When LiIn2S3I [Cm, monoclinic] is calculated with rSCAN, the theoretical bandgap energy is 1.7 eV. We ran DFT (PBEsol) on MnFe3Ga4 [P4/mmm, tetragonal] and found that its theoretical bandgap energy is 0.0 eV. We ran ωB97X on SrTa4O11 [P6_322, hexagonal] (at 8 gigapascals) and found that its theoretical bandgap energy is 10.4 eV. When Mo3Co2NiSi3 [P3m1] (+2% uniaxial strain along [1-100], other dimensions held) is calculated with HISS, the theoretical bandgap energy is 0.0 eV.